Task: estimate the r²SCAN result for a Si atom occupying a Bi lattice site in a sheet of SrBiSe₂F (substitution level 1/4).
Answer: net spin moment of the cell 1 μB and largest spin moment on one atom 0.280 μB

Task: estimate the r²SCAN+D3(BJ)-ATM result for a neutral missing Hf atom in Hf₂WIrO₈ in Cmmm (supercell of 24 atoms).
Answer: net spin moment of the cell 2 μB and largest spin moment on one atom 0.836 μB

Q: What does r²SCAN give for a neutral Cl vacancy in Rb2CaCl2I2 in I4/mmm (35-atom cell)?
A: The net spin moment of the cell is 1 μB and the largest spin moment on one atom is 0.058 μB.

Q: What does PBEsol+SOC give for V substituting for Sb in Sb2Se2Te in R-3m (1 in 14)?
A: The net spin moment of the cell is 1.999 μB, the largest spin moment on one atom is 2.012 μB and the largest orbital moment on one atom, in size is 0.072 μB.

Q: What does r²SCAN+D3(BJ)-ATM give for a neutral missing O atom (site 1 of 7) in Na₂Ti₆O₁₃ (sodium hexatitanate) in C2/m (supercell of 42 atoms)?
A: The net spin moment of the cell is 2 μB and the largest spin moment on one atom is 0.469 μB.

Task: estimate the GGA-PBEsol result for a Ge atom occupying a P lattice site in alpha-BaHfP₂O₈ (substitution level 1/6).
Answer: net spin moment of the cell 1 μB and largest spin moment on one atom 0.457 μB

Q: What does r²SCAN give for neutral Li in an interstitial position in Y₆CoI₁₀ in P1̄ (supercell of 34 atoms)?
A: The net spin moment of the cell is 1 μB and the largest spin moment on one atom is 0.478 μB.

Task: estimate the r²SCAN result for Sb substituting for Ge in Zr2TiGeO8 in P2 (1 in 4).
Answer: net spin moment of the cell 1 μB and largest spin moment on one atom 0.213 μB